Computed values

[LAK on r2SCAN geometries] melt-quenched amorphous InGaZnO4 (quench rate 270 K/ps), O atom (bonded to 2 In and 1 Zn; 3.49 Å from the defect) at interstitial H (charge -1; as a hydroxyl; nearest metals In at 2.7 Å, In at 2.8 Å, Ga at 3.2 Å, In at 3.5 Å and Zn at 3.5 Å) (remark: such values missed their lab check; a learned potential made the glass; it may ionize in a larger cell; metals trap two of the electrons, and in HSE06 such forms are almost never as stable as charge +1): C_Q (e²qQ/h) of ¹⁷O = -4.69 MHz